Simulation summary

formula & space group & case & method & mean Fe 2p3/2 binding energy with a core hole in r2SCAN+U [eV] \\
\hline
tetragonal FeZnO$_{2}$ & P$\bar{4}$m2, tetragonal & element: Fe & r2SCAN+U, with a core hole and no reference & 709.46 \\